| Compound | Symmetry | System | Functional | Remark | Result |
|---|---|---|---|---|---|
| Mo(110) with no preadsorbed species | - | band of the Si-F stretch of F bonded to Si (one mode per cell) at the reacting site before the step F* + SiF3* → SiF4 (earlier: SiF4 dissociates at its bond to F), 1.1 nm² cell | rev-vdW-DF2 | - | mean length of the stretching bonds 1.605 Å |
| trimolybdenum silicide (Mo3Si) | Pm-3n, no. 223 | Cr_Si defect, rich limits set by the pure elements or spontaneous vacancies, ignoring other compounds | PBEsol on r2SCAN geometries | not checked against measurements | solution energy (Mo-rich, Cr from bulk Cr) 0.74 eV; solution energy (Si-rich, Cr from bulk Cr) 2.22 eV |
| reaction HfH(cyclo[CCHCHCHCH])Cp(NH)Cl* → HfH(cyclo[CCHCHCHCH])Cp(NH)* + Cl* on Hf/N-terminated HfN(100) | - | - | rev-vdW-DF2 | this method missed its lab check | activation barrier from the adsorbed reactant 0.16 eV |
| α-alumina | - | Ir_Al defect, charge -2, spin 1, about C3 symmetry, nucleus: Al with 6 O at 1.78 to 2.00 Å, 3.63 Å from the atom with the most spin, mean of 3 alike | DD-PBE0 on HSE06 geometries | this charge is never the stable one; the isotropic part lacks core polarization | isotropic ²⁷Al hyperfine coupling a 1.50 MHz; axial ²⁷Al hyperfine coupling b (A∥ = a + 2b) 0.41 MHz |
| 1T-hafnium disulfide | - | Pb_Hf defect | DD-RSH-CAM | a lower state may be missing; a charge may not be stable | emission width at 300 K (hole capture at charge -1) 0.35 eV |
| germanium telluride (GeTe) | R3m, no. 160 | polar rhombohedral structure, in biaxial tension in (10-10), equal strains in the plane, free along its normal | RPBE | - | mean in-plane true stress (at 0.8% biaxial strain) 0.37 GPa; mean in-plane true stress (at 2% biaxial strain) 0.83 GPa; mean in-plane true stress (at 4% biaxial strain) 1.46 GPa |
| grain-boundary diffusion of Be along the Σ11 (113)[1-10] symmetric tilt boundary of fcc Rh | - | - | DFT (PBEsol) | the same calculation in r2SCAN missed its lab check | energy of the substitutional Be above the most stable state of Be there 0.00 eV; energy of the pair of substitutional Be and a vacancy on Rh sites above the most stable state of Be there 1.73 eV; energy of the Be interstitial or interstitialcy above the most stable state of Be there 0.03 eV |
| rutile TiO2 with 1 B_Ti and 1 H_i per 16-f.u. cell | - | lowest arrangement found, stress-free, space group P1, the ideal rutile cell's axes a ≤ b | DFT (LDA) | not checked against measurements; the rutile cell can't hold a distortion that may lower it; undoped rutile TiO2 comes out much too soft; includes local shifts around the defects | mean polar displacement of Ti along a 0.000 Å; mean polar displacement of Ti along b 0.035 Å; mean polar displacement of Ti along c 0.026 Å |
| reaction Ru(dmbd)(CO)3(g) + 6 AlH3(N(CH3)3)(g) → RuAl6(s) + 6 N(CH3)3(g) + 2 CH3CHCH2(g) + 3 CO(g) + 8 H2(g) | - | dmbd: 2,3-dimethylbutadiene | r2SCAN+rVV10//rev-vdW-DF2 | this method missed its lab check, putting depositions too far uphill | electronic reaction energy 0.72 eV; reaction free energy with each gas at 1 bar (200 °C) -7.15 eV; reaction free energy with each gas at 1 bar (300 °C) -8.69 eV; reaction free energy with each gas at 1 bar (400 °C) -10.24 eV |
| amorphous In-Ga-Zn-O (In:Ga:Zn = 3:2:1) | - | O atom (bonded to 1 In, 1 Ga and 1 Zn; 3.78 Å from the defect) at an O vacancy with one H 3.5 Å away (charge -1; as H on metal; the missing O was bonded to 1 Ga and 3 Zn; the metals nearest to the vacant site are Zn at 1.5 Å, Ga at 1.7 Å, Zn at 2.0 Å, In at 3.3 Å and Ga at 3.5 Å) | HSE06 on r2SCAN geometries | such values missed their lab check; a learned potential made the glass; metals trap two of the electrons, and in HSE06 such forms are almost never as stable as charge +1 | quadrupole coupling C_Q of ¹⁷O 5.61 MHz |
| regular Si-Si bond with added H and Cl near the interface of nitrided SiO2 on Si(001) | - | 1.2 Å into the Si from interface 1 | DFT (r2SCAN) | one site in one model; not checked against measurements | binding energy (positive if bound) relative to a free H atom and a free Cl atom (charge 0 before and after) 4.72 eV; binding energy (positive if bound) relative to a free H atom and a free Cl atom (Fermi level at the VBM of Si) 4.72 eV; binding energy (positive if bound) relative to a free H atom and a free Cl atom (Fermi level at mid-gap of Si) 4.72 eV; binding energy (positive if bound) relative to a free H atom and a free Cl atom (Fermi level at the CBM of Si) 4.72 eV |
| AbC AbC-stacked PtSSe/ZrS2 heterobilayer with PtSSe on top, ordered S-Pt-Se from the bottom | - | sites lettered from the bottom, anions in capitals, strained to a common lattice | DFT (LDA) | not checked against measurements | valence band maximum relative to the vacuum above -5.444 eV; conduction band minimum relative to the vacuum above -5.052 eV |
| O vacancy close to the GaN(0001)/Al2SiO5 interface | - | 2.5 Å into the amorphous Al2SiO5 from interface 2, the N face, (000-1), of GaN against Al2SiO5, at a site bonded to 1 Al + 1 Si, Fermi level at the VBM of GaN, against O2 molecules | HISS | one site in one model; not converged with the cell's size; not checked against measurements | formation energy (charge +1) 3.16 eV; formation energy (charge 0) 5.57 eV |
| N on O's site near the interface of amorphous SiO2 on amorphous InGaZnO4 | - | 1.1 Å into the amorphous InGaZnO4 from interface 2 | hybrid DFT (HSE06) | one site in one model; a metastable level; includes a wider rearrangement of the stack; this method missed its lab check | transition level above valence band of amorphous InGaZnO4 (+2/+1) 1.50 eV; transition level above valence band of amorphous InGaZnO4 (+1/0) 1.06 eV |
| dissociation of adsorbed SiH3OCH(CH3)2 into adsorbed CH3CH(CH3)O and SiH3 on Si/Ti-terminated C54-TiSi2(131) (axis setting a < b < c) | - | - | optB88-vdW//rev-vdW-DF2 | not checked against measurements | reaction energy (each species adsorbed separately) -0.78 eV |
| ordered Hf0.5Zr0.5O2 | Pc, no. 7 | La_Zr–N_O center, polar orthorhombic phase, Hf and Zr in alternate (001) planes, charge +2, at a 3-fold site of O, C1 symmetry, local vibrational mode: the only one | RPBE at r2SCAN's lattice | its lab check passed, but had no case like this | harmonic wavenumber 912 cm-1 |
| monoclinic (P21/c) Hf0.5Zr0.5O2 with Al on 6.25% of the cation sites and H on 3.12% of the anion sites | - | stress-free, one quasi-random Hf15Zr15Al2O62H2 cell | r2SCAN+rVV10 | - | density 7.704 g/cm³; effective polar phonon frequency 358 cm-1 |
| three-N-backbonded Ga dangling bond plus NH2 near the interface between SiO2 and the polar faces of Al0.25Ga0.75N | - | 0.6 Å into the Al0.25Ga0.75N from interface 1, the metal face, (0001), of Al0.25Ga0.75N against SiO2 | hybrid DFT (HSE06) | one site in one model; the site was built around H, so may be tight; a lower structure may be missing; the passivant also bonds to other atoms; its depth differs with its charge; not checked against measurements | passivation reaction energy (negative if exothermic) exchanging atoms with N2 molecules and H2 molecules (Fermi level at mid-gap of Al0.25Ga0.75N) -1.15 eV; passivation reaction energy (negative if exothermic) from NH3, releasing 1/2 H2 (Fermi level at mid-gap of Al0.25Ga0.75N) -0.04 eV |
| O-precovered Ru(0001) (0.25 ML, hcp sites, 2×2) | - | Cr atom (bonded to 6 C, and to 3 Ru of the surface) of intact adsorbed Cr(CO)6, coverage 0.99 per nm² | RPBE ΔSCF on r2SCAN+rVV10 geometries | its lab check passed, but had no case like this; its calibration, in a metal, may not carry over; at best metastable, as a reacted form is lower; less sure for a transition metal in a compound | core-level Cr 2p3/2 binding energy (from the Fermi level, calibrated to one measured line) 574.52 eV |
| breaking of the Al-N bond in a cluster model of AlN, AlCl2(H2O)-NH2, on reaction with OH⁻ in the aqueous phase | - | 3 further explicit waters, etchant at 1 mol/L, hydrolysis | PBE0-D3(BJ)/SMD//B3LYP-D4 | this method missed its lab check; includes the metal's uptake of water; the metal may hold too few waters | Gibbs energy of the reactant complex relative to the separated reactants (25 °C) -49.6 kJ/mol; Gibbs energy of the transition state relative to the separated reactants (Al-N breaks, 25 °C) -20.1 kJ/mol; Gibbs energy of the product complex relative to the separated reactants (25 °C) -51.0 kJ/mol |
| isolated Au atom on a MoS2 monolayer under 3% in-plane biaxial tensile strain | - | - | r2SCAN+rVV10 in VASP | this method missed its lab check on barriers | hopping diffusion barrier in the easiest direction 0.057 eV |
| gas-phase proton-transfer reaction SiHCl2I + HI → SiHClI2 + HCl | - | - | r2SCAN-D4//ωB97X-D3(BJ) | - | reaction enthalpy at 298 K 17.7 kJ/mol |
| diamond-cubic germanium | Fd-3m, no. 227 | Ga_Ge–S_Ge center, net spin 0 μB at charge +1 and 1 μB at charge 0 | hybrid DFT (HSE06) | depends on the cell's size; such values missed their lab check | emission width at 0 K (electron capture at charge +1) 0.04 eV; emission width at 0 K (hole capture at charge 0) 0.06 eV |
| Cl transfer from adsorbed SiCl2I to the Ni/Si-terminated NiSi(010) surface (unit cell with b < a < c) to give SiClI* and Cl* | - | - | r2SCAN+rVV10//rev-vdW-DF2 | the same calculation in rev-vdW-DF2 missed its lab check | activation barrier from the adsorbed reactant 0.23 eV |